hydroxylated bixbyite In2O3(111) with 3.4×10¹⁴ cm⁻² bridging OH groups, reaction OH* + phenol → OPh* + H2O (surface group's replacement), 1.78 nm² slab cell
functional: r2SCAN+rVV10
remark: the product isn't quite the equation's
length of the new In-O bond in the product: 2.34 Å